Computed values

Calculations on the N knock-on in hexagonal gallium nitride (GaN) (P6_3mc) (wurtzite, PKA bonded to 4 Ga, 192-atom supercell at 0 K, recoil direction [-1 0.57 0.43 0.55], 33° from the direction to a bonded neighbor, impact parameter 1.1 Å with the Ga atom 1.6 Å ahead, single trajectory at a PKA energy of 17.2 eV) with RPBE on r2SCAN geometries (remark: not checked against measurements) yield a stored defect energy after relaxation of 7.74 eV.